Al3GaSbAs3 [R3m]
functional: PET-OMat-S (machine-learned potential)
bulk modulus: 59 GPa

ordered K2Se0.5Te0.5 [R-3m]
functional: MACE-MPA-0 (machine-learned potential)
bulk modulus: 12 GPa

ordered YbSe0.25S0.75 [Pm-3m]
functional: PET-OMat-S (machine-learned potential)
bulk modulus: 86 GPa

ZrWC2 [P-6m2]
functional: GGA-PBEsol
bulk modulus: 309 GPa